compound & system & functional & result \\
\hline
third intermediate in the aqueous cleavage of the Hf-O bond of Hf(OH)3-OZr(OH)3 (a cluster model of doped or mixed HfO2) by H3PO4 & 3 further explicit waters, etchant at 1 mol/L, a path on which the metal first binds the new group; at this point: with the bond whole and a new group other than water on the metal & B3LYP-D4/C-PCM & Hf-O distance (bond to the leaving group) 2.162 Å \\
the second intermediate in the aqueous cleavage of the Hf-O bond of Hf(OH)3-OHf(OH)3 (a cluster model of HfO2) by acetic acid & 3 further explicit waters, etchant at 1 mol/L, a path on which the metal first binds the new group; at this point: with the bond whole and a new group other than water on the metal & B3LYP-D4/C-PCM & Hf-O distance (bond to the leaving group) 2.658 Å \\
gas-phase reaction Hf(CH3O)3Cp + cyclo[OSiH2OSiH2] → Hf(OSiH2OSiH2OCH3)(CH3O)2Cp & second reactant: a molecular model of a siloxane ring of two Si; surface modeled: silica & ωB97X-D3(BJ) & Hf-O distance (reacting bond in the first reactant) 1.94 Å; Hf-O Mayer bond order (reacting bond in the first reactant) 1.02; Hirshfeld charge on the Hf in the first reactant 0.73 e; Si-O distance (reacting bond in the second reactant) 1.68 Å; Si-O Mayer bond order (reacting bond in the second reactant) 1.06; Hirshfeld charge on the Si at the reaction site in the second reactant 0.5 e \\
the reactant complex of the gas-phase reaction Hf(CH3O)3Cp + Si(NH2)4 → Hf(NHSi(NH2)3)(CH3O)2Cp + CH3OH & singlet; second reactant: a molecular model of an amino group; surface modeled: silicon nitride & ωB97X-D3(BJ) & Hf-O distance (bond that the reaction breaks) 2.07 Å; Hf-O Mayer bond order (bond that the reaction breaks) 0.88; H-N distance (bond that the reaction breaks) 1.01 Å; H-N Mayer bond order (bond that the reaction breaks) 0.91; Hf-N distance (bond that the reaction forms) 2.41 Å; Hf-N Mayer bond order (bond that the reaction forms) 0.36 \\
second intermediate in the aqueous cleavage of the Hf-O bond of Hf(OH)3-OSi(OH)3 (a cluster model of a silicate of Hf) by H3PO4 & 3 further explicit waters, etchant at 1 mol/L, a path on which the metal first binds the new group; at this point: with the bond whole and a new group other than water on the metal & B3LYP-D4/C-PCM & Hf-O distance (bond to the leaving group) 2.313 Å \\
first transition state in the aqueous cleavage of the Hf-O bond of Hf(OH)3-OY(OH)2(H2O) (a cluster model of doped or mixed HfO2) by F⁻ & 3 further explicit waters, etchant at 1 mol/L, a path on which the metal first binds the new group; at this point: Hf-F forms & B3LYP-D4/C-PCM & Hf-O distance (bond to the leaving group) 2.140 Å; magnitude of the imaginary frequency 80 cm-1; Hf-F distance (forming bond) 3.156 Å; angle between the forming bond and the bond to the leaving group 75 degrees \\
second transition state in the aqueous cleavage of the Hf-O bond of Hf(OH)3-OY(OH)2(H2O) (a cluster model of doped or mixed HfO2) by F⁻ & 3 further explicit waters, etchant at 1 mol/L, a path on which the metal first binds the new group; at this point: Hf-O breaks & B3LYP-D4/C-PCM & Hf-O distance (bond to the leaving group) 3.302 Å; magnitude of the imaginary frequency 101 cm-1 \\
gaseous HfO⁻ & doublet, anion of: hafnium monoxide & ωB97X-D3(BJ) & Hf-O distance 1.783 Å \\
first transition state in the aqueous cleavage of the Hf-O bond of Hf(OH)3-OAl(OH)2(H2O) (a cluster model of doped or mixed HfO2) by F⁻ & 3 further explicit waters, etchant at 1 mol/L, a path on which the metal first binds the new group; at this point: Hf-F forms & B3LYP-D4/C-PCM & Hf-O distance (bond to the leaving group) 2.209 Å; magnitude of the imaginary frequency 118 cm-1; Hf-F distance (forming bond) 2.880 Å; angle between the forming bond and the bond to the leaving group 81 degrees \\
gaseous Hf(OtBu)2 & name: bis(tert-butoxo)hafnium & ωB97X-D3(BJ) & Hf-O distance (center to ligand) 1.899 Å; O-Hf-O angle 139 degrees \\
gas-phase reaction HfI4 + SiF(OH)(OSiH3)2 → Hf(OSiF(OSiH3)2)I3 + HI & second reactant: a molecular model of a silanol beside a fluoride; surface modeled: silica & ωB97X-D3(BJ) & Hf-O distance (new bond in the first product) 1.90 Å; Hf-O Mayer bond order (new bond in the first product) 1.10; Hirshfeld charge on the Hf in the first product 0.54 e; H-I distance (new bond in the second product) 1.61 Å; H-I Mayer bond order (new bond in the second product) 0.99 \\
gas-phase reaction Hf(CH3CH2NCH3)4 + SiH3OH → Hf(CH3CH2NCH3)3(OSiH3) + CH3CH2NHCH3 & second reactant: a molecular model of a lone silanol, in its smallest model; surface modeled: silica & ωB97X-D3(BJ) & Hf-O distance (new bond in the first product) 1.99 Å; Hf-O Mayer bond order (new bond in the first product) 0.92; Hirshfeld charge on the Hf in the first product 0.72 e; H-N distance (new bond in the second product) 1.01 Å; H-N Mayer bond order (new bond in the second product) 0.97 \\